hybrid DFT (HSE06) gives CaB2ZrO6 in R-3c a lowest zone-center optical phonon frequency (negative if imaginary) of 59.05 1/cm.

DFT (LDA) gives L21 NbRu₂Al a lowest zone-center optical phonon frequency (negative if imaginary) of 205.4 1/cm.

PET-MAD-S 1.6 (machine-learned potential) predicts that CdZrAg in P6₃/mmc has a lowest zone-center optical phonon frequency (negative if imaginary) of 50.30 1/cm.

r²SCAN+D4 predicts that ZnInGaSe₄ in I-4 has a lowest zone-center optical phonon frequency (negative if imaginary) of 70.73 1/cm, an average high-frequency dielectric constant of 6.862 and a long-wavelength refractive index n∞ averaged over polarisation directions of 2.620.

DFT (r2SCAN) predicts that hexagonal La₂O₃ has a lowest zone-center optical phonon frequency (negative if imaginary) of 102.2 1/cm, an average high-frequency dielectric constant of 4.450, a long-wavelength refractive index n∞ averaged over polarisation directions of 2.110 and a birefringence (ne − no) of -0.028. When La2O3 (P-3m1) is measured, the electronic permittivity is 4 (refractive index squared) and the refractive index is 1.89 (at 2000 nm).

DFT (PBEsol) predicts that W₂Ru₅Ir in Amm2 has a lowest zone-center optical phonon frequency (negative if imaginary) of 105.6 1/cm, an electron-phonon coupling constant λ of 0.454 and an electronic mean free path ℓ at 300 K of 5.796 nm.

MEAM (force field) predicts that L12 Pt₃Al (-3.6% biaxial strain in the (001) plane, other dimensions held) has a lowest zone-center optical phonon frequency (negative if imaginary) of 145.6 1/cm.

PET-MAD-S 1.6 (machine-learned potential) gives AgSbF₆ in R-3 (at 12 GPa) a lowest zone-center optical phonon frequency (negative if imaginary) of 58.32 1/cm.

DFT (PBEsol) gives stannite-type Cu₂ZnGeS₄ a lowest zone-center optical phonon frequency (negative if imaginary) of 80.13 1/cm.

DFT (PBEsol) predicts that CaLuLiS₃ in C2/m has a lowest zone-center optical phonon frequency (negative if imaginary) of 70.07 1/cm, an average high-frequency dielectric constant of 6.140 and a long-wavelength refractive index n∞ averaged over polarisation directions of 2.478.

PET-OMAD-S (machine-learned potential) predicts that Ga₄As₃Bi in Amm2 has a lowest zone-center optical phonon frequency (negative if imaginary) of 33.94 1/cm.

PET-OMat-S (machine-learned potential) predicts that LaCu2Ga3 in P6/mmm (+1.6% biaxial strain in the (10-10) plane) has a lowest zone-center optical phonon frequency (negative if imaginary) of 65.83 1/cm.